We ran r²SCAN on MgZn₄O₅ in R3m (under an applied pressure of 5 GPa) and found that its m_h* (harmonic average over directions) is 0.728 mₑ.

When zinc-blende AlAs in F-43m (+1.5% uniaxial strain along [111]) is calculated with RPBE, the m_h* (harmonic average over directions) is 0.239 mₑ.